DFT results

Within DFT (r2SCAN), the (01-12) surface of Ba3HfSn2O9 [P-3m1] (ending in half a plane of O over BaSnO, 2 O and BaHfO, from the bulk band edges) is found to have a conduction band minimum below the vacuum level of 2.63 eV.

Within hybrid DFT (HSE06), the (100) surface of CaPbO3 [Pnma] (ending in 2 O over CaO, from the bulk band edges) is found to have a conduction band minimum below the vacuum level of 5.55 eV.

Within r2SCAN+rVV10, the mercury(II) cyanamide(011) surface [P2₁/c, No. 14] (terminated by Hg over N, C and N, from the bulk band edges) is found to have a conduction band minimum below the vacuum level of 3.67 eV.

Within DFT (r2SCAN), the (10-11) surface of NaLuS2 [R-3m] (ending in half a plane of Na over S, from the bulk band edges) is found to have a conduction band minimum below the vacuum level of 2.62 eV.

Within DFT (r2SCAN), the cubic perovskite lanthanum gallate(221) surface (terminated by half a layer of GaO₂ over LaO, from the bulk band edges) is found to have a conduction band minimum below the vacuum level of 1.85 eV.

The (100) surface of TlH2PO4 [P21/c] (ending in half a plane of H over O, from the bulk band edges) was studied in hybrid DFT (HSE06), where its conduction band minimum below the vacuum level equals 1.63 eV.

Within DFT (r2SCAN), the (01-11) surface of Ba5Nb4O15 [P-3m1] (ending in BaO over Ba, from the bulk band edges) is found to have a conduction band minimum below the vacuum level of 1.13 eV.

the NiSn(SO₄)₂(100) surface [C2/m, No. 12] (terminated by half a layer of O over O, from the bulk band edges) was studied in r2SCAN+U, where its conduction band minimum below the vacuum level equals 4.08 eV.

Within hybrid DFT (HSE06), the CdZn₃Se₄(010) surface [Amm2, No. 38] (terminated by CdZnSe₂ over Se, from the bulk band edges) is found to have a conduction band minimum below the vacuum level of 4.09 eV.

Within DFT (r2SCAN), the strontium nitrate(100) surface [Pa3̄, No. 205] (terminated by 2 O over N, O, Sr, O, N and O, from the bulk band edges) is found to have a conduction band minimum below the vacuum level of 4.24 eV.

the Ba₃Sc₄O₉(011̄2) surface [R3̄m, No. 166] (terminated by O over Ba, from the bulk band edges) was studied in DFT (r2SCAN), where its conduction band minimum below the vacuum level equals 0.49 eV.

the Y₂V₂O₇(011̄) surface [P1̄, No. 2] (terminated by O over 2 V, from the bulk band edges) was studied in hybrid DFT (HSE06), where its conduction band minimum below the vacuum level equals 4.27 eV.

Within DFT (r2SCAN), the (100) surface of BaMo2TeO9 [P21] (ending in O (out of 3 O) over 2 O (out of 3 O) and Mo2O, from the bulk band edges) is found to have a conduction band minimum below the vacuum level of 5.33 eV.

the K₄HgAs₂(101̄4) surface [R3̄m, No. 166] (terminated by K over As, from the bulk band edges) was studied in hybrid DFT (HSE06), where its conduction band minimum below the vacuum level equals 1.59 eV.

Within hybrid DFT (HSE06), the CdInPS(112̄0) surface [R3m, No. 160] (terminated by CdInPS over CdInPS, from the bulk band edges) is found to have a conduction band minimum below the vacuum level of 4.30 eV.

the Zn₃Te₂Se(010) surface [Cc, No. 9] (terminated by Zn over 2 Te, from the bulk band edges) was studied in hybrid DFT (HSE06), where its conduction band minimum below the vacuum level equals 3.52 eV.

the K₂AuSb(310) surface [Cmcm, No. 63] (terminated by half a layer of K over Sb, half a layer of K and 2 Au, from the bulk band edges) was studied in hybrid DFT (HSE06), where its conduction band minimum below the vacuum level equals 0.92 eV.

Within r2SCAN+U, the double perovskite Sr₂NiUO₆(001) surface (terminated by Sr₂O₂ over 2 O, from the bulk band edges) is found to have a conduction band minimum below the vacuum level of 1.90 eV.

Within hybrid DFT (HSE06), the HoCuS₂(100) surface [Pnma, No. 62] (terminated by CuS over Ho, from the bulk band edges) (remark: 4f levels left out) is found to have a conduction band minimum below the vacuum level of 4.16 eV.

the ZnBe₂Se₃(331̄) surface [Cc, No. 9] (terminated by ZnBe₂Se₂ over Se, from the bulk band edges) was studied in hybrid DFT (HSE06), where its conduction band minimum below the vacuum level equals 2.85 eV.

Within DFT (r2SCAN), the (103) surface of Li2CuO2 [Immm] (ending in Li over O, from the bulk band edges) is found to have a conduction band minimum below the vacuum level of 3.12 eV.

Within hybrid DFT (HSE06), the (001) surface of MgHg4Te5 [I-4m2] (ending in half a plane of Hg over Te and Mg, from the bulk band edges) is found to have a conduction band minimum below the vacuum level of 4.87 eV.

the CsNdTe₂(101̄1) surface [R3̄m, No. 166] (terminated by half a layer of Cs over Te, from the bulk band edges) was studied in r2SCAN+rVV10 (remark: 4f levels left out), where its conduction band minimum below the vacuum level equals 2.70 eV.

Within hybrid DFT (HSE06), the CdZnSeS(101̄4) surface [R3m, No. 160] (terminated by Zn over Se, from the bulk band edges) is found to have a conduction band minimum below the vacuum level of 4.80 eV.